First-principles data

## NaBi5O8 (P-1)
r²SCAN results
net magnetization: 0.00 Bohr magnetons per atom

## Co4Ni3 (No. 176), B_i
r²SCAN results
single-atom boron binding energy in the host: -0.87 eV
ΔV_rel(B_i): 8.9 Å³
Δμ_tot of the cell upon incorporation of a single B atom: -1.19 Bohr magnetons

## La4OSb2 (No. 139)
r2SCAN+rVV10 results
elastic shear modulus: 32 GPa
Young modulus: 84 GPa

## (0001)-oriented Ho2S2Te surface (No. 164)
r²SCAN results
remark: 4f levels left out
ionization potential: 6.18 eV

## Se2SnY3 (No. 15)
r²SCAN results
volume per atom: 26.2 Å^3/atom

## GeNa2O3 (No. 36)
the study of doping limits (r2SCAN+rVV10, against HSE06's band edges) results
n-type dopability limit below the conduction-band minimum (CBM): -0.43 eV
p-type dopability limit above the valence band edge: 0.80 eV

## (101)-oriented TaTi4V surface (No. 12)
r²SCAN results
vacuum work function: 3.42 eV

## AsBiMg2O6 (No. 63)
HSE06 results
volume per atom: 13.2 Å^3/atom

## (110)-oriented Sb4Ta5 surface (No. 87)
r²SCAN results
r2SCAN E_ads(H2, molecular): -0.42 eV

## O7SeTe2 (No. 31), Ga_Te
r2SCAN+rVV10, against HSE06's band edges results
ionisation energy of the defect's deepest level with respect to the closer band edge: 2.26 eV

## AsBaFZn (No. 129)
HSE06 results
net magnetization: 0.00 Bohr magnetons per atom

## (210)-oriented Ir2Si surface (No. 62)
r²SCAN results
vacuum work function: 5.07 eV